First-principles data

the reaction CHC* → CH* + C* on Al/Sc-terminated Al3Sc(111) precovered with 13.8 N per nm², 1.16 nm² cell by harmonic transition-state theory on rev-vdW-DF2 (remark: this method missed its lab check on clean surfaces' barriers; the surface itself rearranges; the layer rearranges into a lower form than its reference; the layer has a lower arrangement that the search missed; the barrier may be too high, as the path starts above the reactants' lowest state; counts from the reactant's rearranged layer; the top may be too high, as its layer is in a higher form than the reactant's; the layer is metastable) -> log10 of the forward rate constant in s⁻¹ (200 °C) -17.2, log10 of the forward rate constant in s⁻¹ (300 °C) -12.1, log10 of the forward rate constant in s⁻¹ (400 °C) -8.5